Q: What does HSE06 give for a Ga substitutional on Si in beta-Si₃N₄ (charge 0, spin 1/2, about Cs symmetry, nucleus: Si with 4 N at 1.73 to 1.74 Å, 3.35 Å from the atom with the most spin, mean of 4 alike)?
A: The Voronoi spin population of the atom is 0.000 electrons, the p-orbital spin population in the atom's PAW sphere is -0.001 electrons and the d-projected spin magnetization within the atom's PAW sphere is 0.001 electrons.

Q: What does HSE06 give for a complex of F at an interstitial site and O at an interstitial site in Si-I (charge 0, spin 1/2, about Cs symmetry, nucleus: F with 1 Si at 1.63 Å, part of the defect, 2.4 Å from the atom with the most spin) (remark: this charge is never the stable one)?
A: The Voronoi spin population of the atom is 0.032 electrons, the N_s↑ − N_s↓ in the atom's PAW sphere is 0.003 electrons and the p-orbital spin population in the atom's PAW sphere is 0.013 electrons.

Task: estimate the r²SCAN on HSE06 geometries result for a vacancy of Si in 3C-SiC [F-43m] (3C polytype, charge +1, spin 1/2, about C2v symmetry, nucleus: Si with 4 C at 1.85 to 1.90 Å, 1.85 Å from the atom with the most spin, mean of 6 alike) (remark: a lower, rearranged state exists; the state is in doubt; may be spin-contaminated).
Answer: Voronoi spin population of the atom 0.006 electrons

Task: estimate the HSE06 result for a Cu substitutional on Hf in baddeleyite-type HfO₂ (charge -2, spin 1/2, about C1 symmetry, nucleus: Cu with 4 O at 1.91 to 2.11 Å, part of the defect and with the most spin).
Answer: Voronoi spin population of the atom 0.750 electrons, N_s↑ − N_s↓ in the atom's PAW sphere 0.005 electrons, p-orbital spin population in the atom's PAW sphere -0.001 electrons and d-projected spin magnetization within the atom's PAW sphere 0.756 electrons